Task: estimate the HSE06 result for a (110)-oriented monoclinic Au1 Ga3 Rh1 surface (C2/m) (13.1 Å thick).
Answer: work function φ 4.55 eV

Q: What does vdW-DF-C09 give for a (110)-oriented tetragonal Ca1 Pt2 Y1 surface (P4/mmm) (7.3 Å thick)?
A: The work function φ is 3.01 eV.

Task: estimate the LDA result for a (010)-oriented monoclinic As1 Cs1 H1 surface (C2/m) (8.5 Å thick).
Answer: work function φ 2.87 eV

Task: estimate the HISS result for a (110)-oriented tetragonal Ag1 Pd1 Y2 surface (P4/mmm) (14.9 Å thick).
Answer: work function φ 3.17 eV

Task: estimate the SG4 result for the (001) surface of YNi2Zn (Pmma) (6.5 Å film).
Answer: work function φ 3.40 eV

Task: estimate the HSE06 result for a (001)-oriented tetragonal Au4 La1 surface (I4/mmm) (9.7 Å thick).
Answer: work function φ 3.81 eV

Task: estimate the PBEsol result for a (001)-oriented triclinic Nb3 Ta1 Ti2 surface (P-1) (13.8 Å thick).
Answer: work function φ 4.72 eV

Task: estimate the PBEsol result for a (001)-oriented monoclinic Ir1 Mg2 Zn2 surface (C2/c) (6.6 Å thick).
Answer: work function φ 3.64 eV